Simulation summary

Task: estimate the optPBE-vdW result for trigonal NbWSSe3 (space group P3m1) (remark: without LO-TO splitting).
Answer: ω_max(Γ) 382 cm^-1

Q: What does WC give for tetragonal double perovskite Sr2ZnWO6?
A: The calculated band gap is 3.0 eV.

Task: estimate the AM05 result for Mg2CdZnSeS3 (space group Pm).
Answer: V/N 23 A^3/atom

Q: What does SevenNet-0 (machine-learned potential) give for Ca3Cd2P4 (space group C2/m)?
A: The heat of formation is -0.8 eV/atom.